Mg/Si co-substituted wurtzite Al0.67Sc0.33N with cation-site fractions of 4.17% Mg and 4.17% Si, stress-free, one quasi-random Al28Sc16Si2Mg2N48 cell by LDA => longitudinal sound speed along c at open circuit 8.44 km/s
Mg/Ta co-substituted wurtzite AlN with cation-site fractions of 8.33% Mg and 4.17% Ta, stress-free, one quasi-random Al42Mg4Ta2N48 cell by LDA => longitudinal sound speed along c at open circuit 9.69 km/s
GaN (wurtzite), Er content 8.33% of cation sites, stress-free, one quasi-random Ga44Er4N48 cell by r²SCAN (remark: not checked against measurements) => longitudinal sound speed along c at open circuit 7.29 km/s
Mg/Ti co-substituted wurtzite AlN with cation-site fractions of 8.33% Mg and 8.33% Ti, stress-free, one quasi-random Al40Mg4Ti4N48 cell by r²SCAN+rVV10 => longitudinal sound speed along c at open circuit 10.24 km/s
wurtzite Al0.75Sc0.25N with La on 8.33% of the cation sites, (0001) film at -3% biaxial strain, one quasi-random Al32Sc12La4N48 cell by r²SCAN+rVV10 (remark: not checked against measurements) => longitudinal sound speed along c at open circuit 8.72 km/s
AlN (wurtzite), Sb content 4.17% of cation sites, stress-free, one quasi-random Al46Sb2N48 cell by HSE06 => longitudinal sound speed along c at open circuit 10.35 km/s
GaN (wurtzite), Er content 41.7% of cation sites, stress-free, one quasi-random Ga28Er20N48 cell by HSE06 (remark: not checked against measurements) => longitudinal sound speed along c at open circuit 5.42 km/s
wurtzite AlN with Gd on 33.3% of the cation sites, (0001) film at -3% biaxial strain, one quasi-random Al32Gd16N48 cell by r²SCAN+rVV10 (remark: not checked against measurements) => longitudinal sound speed along c at open circuit 7.23 km/s
wurtzite AlN with Si on 6.25% of the cation sites and compensating vacancies on 2.08% of the cation sites, (0001) film at -3% biaxial strain, one quasi-random Al44Si3N48 cell by r²SCAN+rVV10 (remark: not checked against measurements) => longitudinal sound speed along c at open circuit 11.78 km/s
Ca/Zr co-substituted wurtzite AlN with cation-site fractions of 16.7% Ca and 16.7% Zr, (0001) film at -1% biaxial strain, one quasi-random Al32Ca8Zr8N48 cell by PBEsol (remark: not checked against measurements) => longitudinal sound speed along c at open circuit 8.12 km/s
wurtzite GaN with In on 33.3% of the cation sites, (0001) film at +3% biaxial strain, one quasi-random Ga32In16N48 cell by LDA (remark: not checked against measurements) => longitudinal sound speed along c at open circuit 6.78 km/s
wurtzite GaN with Sb on 16.7% of the cation sites, stress-free, one quasi-random Ga40Sb8N48 cell by LDA (remark: not checked against measurements; the gap is narrow, which makes responses unsure) => longitudinal sound speed along c at open circuit 6.89 km/s
Ca/Zr co-substituted wurtzite Al0.75Sc0.25N with cation-site fractions of 4.17% Ca and 4.17% Zr, stress-free, one quasi-random Al32Sc12Zr2Ca2N48 cell by r²SCAN => longitudinal sound speed along c at open circuit 8.86 km/s
wurtzite AlN with Mg on 12.5% of the cation sites and Ti on 12.5% of the cation sites, stress-free, one quasi-random Al36Mg6Ti6N48 cell by r²SCAN => longitudinal sound speed along c at open circuit 9.71 km/s
wurtzite Al0.67Sc0.33N with C on 2.08% of the anion sites and O on 2.08% of the anion sites, stress-free, one quasi-random Al32Sc16CN46O cell by LDA => longitudinal sound speed along c at open circuit 8.53 km/s
AlN (wurtzite), Sc content 50% of cation sites, (0001) film at -3% biaxial strain, one quasi-random Al24Sc24N48 cell by r²SCAN (remark: not checked against measurements) => longitudinal sound speed along c at open circuit 8.35 km/s